DFT results

With LDA, we obtain for polar orthorhombic (Pca2_1) HfO2, La on 6.25% of cation sites, Y on 6.25% of cation sites, compensating O vacancies on 3.12% of O sites (unstressed, one Hf28La2Y2O62 special quasi-random structure, single-domain, long axis labelled 1, positive 3 along the polarization relative to the fluorite parent phase) (remark: not checked against measurements) a piezoelectric constant d33 of -2.2 pm/V, a piezoelectric constant d31 of 5.1 pm/V, a piezoelectric constant d32 of -4.2 pm/V, a piezoelectric constant d15 of 3.1 pm/V, a piezoelectric constant d24 of 17.9 pm/V and a piezoelectric constant d33,f of a clamped film (along c) of -2.02 pm/V.